When the reaction [C4H12NSi]* + Ru(C6H6)(chd) → [C4H12NSi]Ru(C6H6)* + chd (Ru(C6H6)(chd) = (benzene)(1,3-cyclohexadiene)ruthenium) at a full inhibitor layer of bis(dimethylamino)dimethylsilane (bound by SiMe2(NMe2)2 + H* → SiC4H12N* + C2H7N; 2.1 per nm²) on amorphous SiO2 with 4.1 OH per 100 Å² of surface (simulation cell cross-section 1.45 nm²) is calculated with rev-vdW-DF2//r2SCAN+rVV10 (remark: not checked against measurements; from a constrained structure, not a true saddle; one patch of a glass that a learned potential made; the slab has a lower form; the true top may be higher), the transition-state energy relative to the separated reactants is 2.58 eV and the activation barrier relative to the adsorbed state is 3.27 eV. We ran PBEsol (partly with r2SCAN force constants) + T-matrix and Boltzmann transport on As on Si's site in beta-Si3N4 (P63/m) (charge -1, As relaxed off the site, like an interstitial beside a vacancy, no free-carrier scattering, averaged over directions) (remark: the same calculation in r2SCAN missed its lab check on dopants that give free carriers; the defect's scattering is probably a little low; may not be converged in the phonon mesh; this method makes the pure crystal's conductivity far too high; a defect's relative effect may be much too large) and found that its critical defect concentration for a 10% drop in κ_L at room temperature is 4.2e+18 per cm³ and its critical defect concentration for a 50% drop in κ_L at room temperature is 6.2e+19 per cm³. When an F atom (in F5W; bonded to W; one of 3 alike) of the adsorbed product of the step WF6 → WF5* + F* on Mo(110) with half a monolayer of O adsorbed at three-fold hollows in a (2×1) pattern (areal coverage of 0.89 per square nanometer) is calculated with r2SCAN ΔSCF on r2SCAN+rVV10 geometries (remark: its lab check passed, but had no case like this; the product may have lower forms), the F 1s BE (vs. E_F, one-point calibration to experiment) is 684.06 eV. We ran r2SCAN with semicore states on a Zn atom (bonded to 4 O at 1.98 to 2.00 Å) in a-InGaZnO (In:Ga:Zn = 1:1:4) (defect-free, melt-quenched sample 1) (remark: such values missed their lab check; a learned potential made the glass; the sign means little, as η is near 1) and found that its ⁶⁷Zn quadrupolar coupling constant C_Q is -16.4 MHz.